crystal	theory	remark	shortest bond from adsorbate Mo to surface Mo [Å]	shortest adsorbate-to-substrate Cl–Mo bond distance [Å]	d_max(Mo-Cl) within the adsorbate [Å]
MoCl5_ads on molybdenum (321)	rev-vdW-DF2	some starts fell apart, so it may be short-lived	2.67	2.41	2.58